Calculated properties

NbReS$_2$Se$_2$ (R3m) by optB88-vdW → average volume per atom 20.0 Å^3/atom